Computed values

Ba2PtSi (Amm2), (010) surface, 5.0 Å film | PBEsol | calculated E<sub>g</sub> 0.00 eV